First-principles data

Formula & Space group & Method & V/N [Å³ per atom] \\
\hline
tetragonal Cu$_2$AgInTiSe$_4$ & P$\bar{4}$2m & DFT-r2SCAN & 25.3 \\